DFT-r2SCAN gives Si: silicon with 1 C, 1 O, 1 Si and 1 H added, structure faf63c an energy from the start of -3.85 eV.
DFT-r2SCAN predicts that Eu2O2S (P-3m1) has a density of 6.95 g/cm³, an energy above competing phases of -56 meV/atom, a cohesive energy of 5.44 eV/atom and a states at Fermi level of 0.55 per eV per atom. In experiments on it, the density is 7.04 g/cm³ (hexagonal).
r2SCAN+rVV10 predicts that orthorhombic Hg2Rh4B3 (Amm2, #38) (no spin) has an energy of formation of -0.26 eV/atom.
r2SCAN+rVV10 predicts that tetragonal Rh4LaCsAs4 (P4/mmm, #123) has a largest atomic moment of 0.09 μB, a magnetisation of 0.02 T, a size of the spin polarisation at Fermi level of 31 % and a lead of parallel spins over the best other order of 5 meV per magnetic atom.
DFT-PBE predicts that tetragonal La2Sb (I4/mmm, #139) has a density of 6.72 g/cm³, an energy above competing phases of -9 meV/atom, a cohesive energy of 4.63 eV/atom and a states at Fermi level of 1.47 per eV per atom. Experimentally, it has a density of 6.87 g/cm³ (298 K, X-ray density).
r2SCAN+rVV10 gives Ta6Bi (P4/nmm) a density of 15.56 g/cm³, an energy above competing phases of 22 meV/atom, a cohesive energy of 7.49 eV/atom and a states at Fermi level of 0.94 per eV per atom.
DFT-HSE06 gives cubic TaRb2SbO6 (Fm-3m, #225) a calculated band gap of 3.94 eV.
VASP (PBE, initial state) gives a surface of H3C–Si–Si–CH3 dimers strained by +2% a Si 2p shift of the right atom of 0.03 eV.
HSE06 defect energies in mass action predicts that MoTe2 with a MoSe2 content of 15% and niobium doping of 10^19.4 cm⁻³, for a growth temperature of 675 °C and an anion share of 0.1 (remark: in holes, at the solubility limit) has a log10 of the doping limit per cm³ of 20.71.
r2SCAN+rVV10 gives monoclinic GdIBrCl (C2/m, #12) a volume of 29.7 Å³/atom.
rev-vdW-DF2 gives orthorhombic BaTeI (Immm, #71) a density of 4.95 g/cm³.
DFT-r2SCAN predicts that NiGaGe (F-43m) has a net moment of 0.00 μB/atom.